Calculated properties

compound  symmetry  system  method  remark  result
orthorhombic ZnAlRhO4  Imma  temperature: 300, mass of: Al, mass: 58.9  Boltzmann equation in the hybrid HSE06, with Al's mass set to 58.9  -  direction-averaged lattice thermal conductivity κ_lat at 300 K from the HSE06 phonon BTE with one element's atomic mass altered 40.29 W/(m·K); largest eigenvalue of the κl tensor at 300 K (Peierls–Boltzmann equation, HSE06, mass of one species rescaled) 43.33 W/(m·K); lattice thermal conductivity along the least conductive direction at 300 K (BTE, HSE06, atomic mass of one element changed) 36.13 W/(m·K); lattice thermal conductivity anisotropy ratio κ_max/κ_min at 300 K (BTE, HSE06, one element's mass changed) 1.20; mean lattice thermal conductivity κl at 300 K from HSE06 Boltzmann transport, with all elements monoisotopic and one assigned a different mass 41.22 W/(m·K); HSE06-BTE average phonon linewidth normalized by frequency at 300 K with mass substitution on one element 0.72 %
monoclinic PtVO4  C2/m  temperature: 300, mass of: Pt, mass: 48.0  Boltzmann equation in the hybrid HSE06, with Pt's mass set to 48  without scattering by spins  direction-averaged lattice thermal conductivity κ_lat at 300 K from the HSE06 phonon BTE with one element's atomic mass altered 28.53 W/(m·K); largest eigenvalue of the κl tensor at 300 K (Peierls–Boltzmann equation, HSE06, mass of one species rescaled) 49.73 W/(m·K); lattice thermal conductivity along the least conductive direction at 300 K (BTE, HSE06, atomic mass of one element changed) 13.34 W/(m·K); lattice thermal conductivity anisotropy ratio κ_max/κ_min at 300 K (BTE, HSE06, one element's mass changed) 3.73; mean lattice thermal conductivity κl at 300 K from HSE06 Boltzmann transport, with all elements monoisotopic and one assigned a different mass 28.57 W/(m·K); a-axis phonon thermal conductivity κph at T = 300 K from HSE06 Boltzmann transport with one element's mass artificially changed 22.36 W/(m·K)
monoclinic Ni(ClO3)2  P21/c  temperature: 300, mass of: Cl, mass: 79.9  Boltzmann equation in the hybrid HSE06, with Cl's mass set to 79.9  without scattering by spins  direction-averaged lattice thermal conductivity κ_lat at 300 K from the HSE06 phonon BTE with one element's atomic mass altered 2.21 W/(m·K); largest eigenvalue of the κl tensor at 300 K (Peierls–Boltzmann equation, HSE06, mass of one species rescaled) 2.99 W/(m·K); lattice thermal conductivity along the least conductive direction at 300 K (BTE, HSE06, atomic mass of one element changed) 1.45 W/(m·K); lattice thermal conductivity anisotropy ratio κ_max/κ_min at 300 K (BTE, HSE06, one element's mass changed) 2.06; mean lattice thermal conductivity κl at 300 K from HSE06 Boltzmann transport, with all elements monoisotopic and one assigned a different mass 2.22 W/(m·K); a-axis phonon thermal conductivity κph at T = 300 K from HSE06 Boltzmann transport with one element's mass artificially changed 2.98 W/(m·K)
monoclinic NaAuS  C2/m  temperature: 300, mass of: Na, mass: 204.0  Boltzmann equation in the hybrid HSE06, with Na's mass set to 204  relaxed again to an a axis 9% longer than its try's  direction-averaged lattice thermal conductivity κ_lat at 300 K from the HSE06 phonon BTE with one element's atomic mass altered 0.64 W/(m·K); largest eigenvalue of the κl tensor at 300 K (Peierls–Boltzmann equation, HSE06, mass of one species rescaled) 0.88 W/(m·K); lattice thermal conductivity along the least conductive direction at 300 K (BTE, HSE06, atomic mass of one element changed) 0.49 W/(m·K); lattice thermal conductivity anisotropy ratio κ_max/κ_min at 300 K (BTE, HSE06, one element's mass changed) 1.79; mean lattice thermal conductivity κl at 300 K from HSE06 Boltzmann transport, with all elements monoisotopic and one assigned a different mass 0.64 W/(m·K); HSE06-BTE average phonon linewidth normalized by frequency at 300 K with mass substitution on one element 6.00 %
cubic Be3MoN4  P-43m  temperature: 300, mass of: Mo, mass: 200.0  Boltzmann equation in the hybrid HSE06, with Mo's mass set to 200  -  direction-averaged lattice thermal conductivity κ_lat at 300 K from the HSE06 phonon BTE with one element's atomic mass altered 54.51 W/(m·K); largest eigenvalue of the κl tensor at 300 K (Peierls–Boltzmann equation, HSE06, mass of one species rescaled) 54.51 W/(m·K); lattice thermal conductivity along the least conductive direction at 300 K (BTE, HSE06, atomic mass of one element changed) 54.51 W/(m·K); lattice thermal conductivity anisotropy ratio κ_max/κ_min at 300 K (BTE, HSE06, one element's mass changed) 1.00; mean lattice thermal conductivity κl at 300 K from HSE06 Boltzmann transport, with all elements monoisotopic and one assigned a different mass 64.85 W/(m·K); HSE06-BTE average phonon linewidth normalized by frequency at 300 K with mass substitution on one element 0.44 %
monoclinic Pt2Ga2O7  C2/m  temperature: 300, mass of: Pt, mass: 118.7  Boltzmann equation in the hybrid HSE06, with Pt's mass set to 118.7  -  direction-averaged lattice thermal conductivity κ_lat at 300 K from the HSE06 phonon BTE with one element's atomic mass altered 16.69 W/(m·K); largest eigenvalue of the κl tensor at 300 K (Peierls–Boltzmann equation, HSE06, mass of one species rescaled) 35.10 W/(m·K); lattice thermal conductivity along the least conductive direction at 300 K (BTE, HSE06, atomic mass of one element changed) 5.78 W/(m·K); lattice thermal conductivity anisotropy ratio κ_max/κ_min at 300 K (BTE, HSE06, one element's mass changed) 6.07; mean lattice thermal conductivity κl at 300 K from HSE06 Boltzmann transport, with all elements monoisotopic and one assigned a different mass 16.82 W/(m·K); HSE06-BTE average phonon linewidth normalized by frequency at 300 K with mass substitution on one element 0.99 %
monoclinic SiB2O5  C2  temperature: 300, mass of: B, mass: 27.0  Boltzmann equation in the hybrid HSE06, with B's mass set to 27  -  direction-averaged lattice thermal conductivity κ_lat at 300 K from the HSE06 phonon BTE with one element's atomic mass altered 35.79 W/(m·K); largest eigenvalue of the κl tensor at 300 K (Peierls–Boltzmann equation, HSE06, mass of one species rescaled) 46.58 W/(m·K); lattice thermal conductivity along the least conductive direction at 300 K (BTE, HSE06, atomic mass of one element changed) 27.42 W/(m·K); lattice thermal conductivity anisotropy ratio κ_max/κ_min at 300 K (BTE, HSE06, one element's mass changed) 1.70; mean lattice thermal conductivity κl at 300 K from HSE06 Boltzmann transport, with all elements monoisotopic and one assigned a different mass 36.51 W/(m·K); HSE06-BTE average phonon linewidth normalized by frequency at 300 K with mass substitution on one element 0.56 %
trigonal LiAlGeSi6As2  P3m1  temperature: 300, mass of: Ge, mass: 28.1  Boltzmann equation in the hybrid HSE06, with Ge's mass set to 28.1  -  direction-averaged lattice thermal conductivity κ_lat at 300 K from the HSE06 phonon BTE with one element's atomic mass altered 28.30 W/(m·K); largest eigenvalue of the κl tensor at 300 K (Peierls–Boltzmann equation, HSE06, mass of one species rescaled) 40.29 W/(m·K); lattice thermal conductivity along the least conductive direction at 300 K (BTE, HSE06, atomic mass of one element changed) 4.32 W/(m·K); lattice thermal conductivity anisotropy ratio κ_max/κ_min at 300 K (BTE, HSE06, one element's mass changed) 9.32; mean lattice thermal conductivity κl at 300 K from HSE06 Boltzmann transport, with all elements monoisotopic and one assigned a different mass 29.31 W/(m·K); HSE06-BTE average phonon linewidth normalized by frequency at 300 K with mass substitution on one element 0.54 %